Q: What does r2SCAN meta-GGA give for hexagonal Zr<sub>3</sub>CN<sub>2</sub> (space group P-6m2)?
A: The average DOS within approximately ±0.4 eV of the Fermi level is 0.249 states/eV per atom.

Task: estimate the HSE06 hybrid DFT result for a neutral missing silver atom (next to 6 Ag, 3 In and 5 Mg) in orthorhombic InAg<sub>3</sub>Mg<sub>2</sub> (space group Cmmm) (supercell of 36 atoms).
Answer: average DOS within approximately ±0.4 eV of the Fermi level 0.210 states/eV per atom